Simulation summary

When CrCuO₄ (Cmcm, #63) is calculated with r2SCAN+rVV10, the atomic volume is 11.4 Å^3/atom.
When CdCeF₆ (P2₁/m, #11) is calculated with r2SCAN+U, the ρ is 5.98 g cm⁻³ and the signed distance to the hull of all other phases (positive above) is -6 meV atom⁻¹.
We ran PBE on Ge₄Ir₃Si₃ (Im3̄m, #229) and found that its E_form is -0.30 eV per atom.
When AgPbBiFe2S6 (Imm2) is calculated with r²SCAN, the E_form is -0.45 eV per atom.
When MgS (P63/mmc) is calculated with r2SCAN+rVV10, the E_form is -1.63 eV per atom. Experimentally, MgS (Fm-3m) has a formation enthalpy of -1.822 eV/atom (298 K).
We ran r2SCAN+D4 on F₂H₂Si (P2₁/c, #14) and found that its atomic volume is 13.2 Å^3/atom.
When GeMnNi₃ (P4/nmm, #129) is calculated with PBE, the atomic volume is 12.9 Å^3/atom.
When F₆LuMo (P4/m, #83) is calculated with r²SCAN, the atomic volume is 18.0 Å^3/atom.
We ran r²SCAN on NbP₈Pd (C2, #5) and found that its E_form is -0.24 eV per atom.
When Al₄CoCuHf (P4/mmm, #123) (no spin) is calculated with r²SCAN, the ρ is 6.39 g cm⁻³, the cohesive energy is 4.62 eV per atom and the D(E_F) is 0.35 per eV per atom.
We ran r²SCAN on CsMn3CuAs3 (Pmm2) (remark: the magnetic order is undecided) and found that its net magnetization is 0.51 μ_B/atom.
We ran r²SCAN on Br₄Cs₂Pd (P4/mmm, #123) and found that its E_form is -1.39 eV per atom.
We ran r²SCAN on N₂SrZn₂ (P3̄m1, #164) and found that its ρ is 6.10 g cm⁻³, its signed distance to the hull of all other phases (positive above) is -24 meV atom⁻¹ and its cohesive energy is 3.29 eV per atom.
We ran HSE06 on Ba₄Fe₄O₁₁ (C2/m, #12) and found that its Heyd–Scuseria–Ernzerhof (HSE06) energy gap E_g is 2.14 eV.
When AuKTe (Pmma, #51) is calculated with r²SCAN, the E_form is -0.76 eV per atom.
We ran HSE06 on AsCsF₆ (F4̄3m, #216) and found that its calculated E_g is 8.48 eV.
We ran r²SCAN on BaNiP (P6₃/mmc, #194) and found that its atomic volume is 22.0 Å^3/atom.
When CdPd₂Sc (Fm3̄m, #225) is calculated with r²SCAN, the atomic volume is 17.2 Å^3/atom.
When TmMg5Tl3 (I4mm) is calculated with r²SCAN (remark: 4f moments left out), the net magnetization is 0.03 μ_B/atom.
We ran r²SCAN on AgF₆Pb (P1̄, #2) and found that its atomic volume is 15.3 Å^3/atom.
When Mg₈Pd (I4/mmm, #139) is calculated with PBE, the net magnetization is 0.00 μ_B/atom.
We ran r²SCAN on B₂BeHMn₆ (Fmmm, #69) and found that its atomic volume is 8.8 Å^3/atom.
We ran r²SCAN on HNaS (P2₁3, #198) and found that its atomic volume is 21.8 Å^3/atom.
We ran r2SCAN+U on FeO₄P (C222₁, #20) and found that its ρ is 2.70 g cm⁻³. In experiments on FeO4P (α, P3121), the density is 3.05 g/cm³ (298 K, average of five determinations, crystal structure).